Crystal, Space group, Theory, Enthalpy of mixing ΔH_mix from the P4/mmm end members WOs₂Ga and WOs₂Sn [meV per atom]
W2Os4GaSn, P4/mmm, PET-OMAD-S (machine-learned potential), 11.17